Calculated properties

compound  space group  functional  result
CoRuP4  P2/m  r2SCAN  nearest neighbours (P–P) 2.22 Å; nearest neighbours (Co–P) 2.24 Å; nearest neighbours (Ru–P) 2.35 Å
Ag3 Br6 F2 Pt1  C2/m, #12  HSE06  computed band gap 0.05 eV
Ni1 Rh5 Se8  F-43m, #216  r2SCAN  field gradient Vzz (Ni) 0.00 ×10²¹ V/m²
Sr2CuIn8  P4/mmm  r2SCAN  mean Bader charge (Sr) 1.24 e; mean Bader charge (Cu) -0.39 e; mean Bader charge (In) -0.26 e
Ba2 Cs1 I5  Immm, #71  r2SCAN + SOC  valence spin splitting 0.00 meV; valence spin splitting coefficient α 0.00 eV Å; conduction spin splitting 0.00 meV; conduction spin splitting coefficient α 0.00 eV Å
Ca1 Mg4 Si3  P4/mmm, #123  r2SCAN  colour CIELAB (L*) 76; colour CIELAB (a*) -2; colour CIELAB (b*) -3; colour CIELAB (C*) 4
Hf3Co2NiGa3  P-62m  r2SCAN  field gradient Vzz (Hf) 13.1 ×10²¹ V/m²; field gradient's asymmetry (Hf) 0.21; quadrupole coupling size (Hf) 1066 MHz; highest NQR line (Hf) 227 MHz; field gradient Vzz (Co) 9.06 ×10²¹ V/m²; field gradient's asymmetry (Co) 0.00
Cs2 S8 U3  C2/m, #12  r2SCAN+rVV10  effective density of valence states at 300 K 1.3e+20 per cm³; distance to the next valence band of its spin 0.44 eV; distance to the valence top of the other spin 0.75 eV
In1 Pd1 Sc1 Zn1  F-43m, #216  r2SCAN  interband ε2 (0.5 eV) 21; interband ε2 (0.75 eV) 16; interband ε2 (1 eV) 14; interband ε2 (1.25 eV) 36; interband ε2 (1.5 eV) 44; interband ε2 (2 eV) 12
In1 Pt5 Sn1  P4/mmm, #123  r2SCAN  nearest neighbours (Pt–Sn) 2.70 Å; nearest neighbours (Pt–In) 2.82 Å
ordered Ba0.75Ca0.25B6  P4/mmm, #123  r2SCAN  volume 10.9 Å³ per atom
Sr2Pt4Zn3Sb  P-4m2  r2SCAN  interband ε2 (3 eV) 8.8; interband ε2 (5 eV) 5.6
Ir3 Rh1 Sc4  I4/mmm, #139  r2SCAN  electrons per atom (filled shells, Sc 3d) 1.8; band centre from the Fermi level (filled shells, Sc 3d) -3.02 eV; electrons per atom (filled shells, Rh 4d) 8.4; band centre from the Fermi level (filled shells, Rh 4d) -2.95 eV; electrons per atom (filled shells, Ir 5d) 8.1; band centre from the Fermi level (filled shells, Ir 5d) -3.19 eV
Ag1 Al4 Au5  Immm, #71  r2SCAN  states at the Fermi level per eV per atom of its element (Ag 4d) 0.042; states at the Fermi level per eV per atom of its element (Au 5d) 0.070; states at the Fermi level per eV per atom of its element (Al 3p) 0.38
Au2 Cu1 Hf3 Zn3  P-62m, #189  r2SCAN  elastic constant (C11) 234 GPa; elastic constant (C12) 93.1 GPa; elastic constant (C13) 118 GPa; elastic constant (C33) 192 GPa; elastic constant (C44) 97.9 GPa
HfZrMn4  P63mc  r2SCAN  computed band gap with spin-orbit coupling 0.00 eV
C49H26  P1, #1  r2SCAN+rVV10  electron mass (at 3° from [10−1]) 1.4 m_e; electron mass (at 19° from [1−10]) 20 m_e
bismuth sulfobromide  Pnma, #62  r2SCAN shifted to the HSE06 gap + SOC  refractive index at long wavelengths 2.83; electronic permittivity 7.98; refractive index at 589 nm 3.39; birefringence at long wavelengths 0.158; birefringence at 589 nm 0.196; onset of direct absorption at 1 per μm 2.06 eV
K2NiF4-type Sr2ZrO4  -  r2SCAN  electron effective mass 0.56 electron masses
dibromodichlorosilane  C2/c, #15  r2SCAN+rVV10 shifted to the HSE06 gap  refractive index at long wavelengths 1.73; electronic permittivity 2.98; refractive index at 589 nm 1.75; birefringence at long wavelengths 0.062; birefringence at 589 nm 0.068; Abbe number 42
Sr2PdZn4Ge3  P-4m2  r2SCAN  resistivity times mean free path along worst axis 38.4 ×10⁻¹⁶ Ω m²
B4 S7 Sn1  Pmn2_1, #31  HSE06  computed band gap 3.02 eV
Ag2 F6 H3  C2/c, #15  r2SCAN  electron effective mass 9.60 electron masses
Ge1 La6 Sn2 Te3  C2/m, #12  r2SCAN+rVV10  formation energy -1.44 eV per atom